[r2SCAN+rVV10] one O2 molecule on free-standing monolayer 1H-MoS2 with a vacancy of one Mo and three of its S neighbours (cut from the upper face), in the upper-side physisorption well (remark: the defect has reconstructed, with an atom moved to another site; the molecule can also react with the sheet): r(O-O) of the molecule = 1.225 angstrom, maximum displacement of the membrane atoms = 0.02 angstrom, net spin moment = 2 Bohr magnetons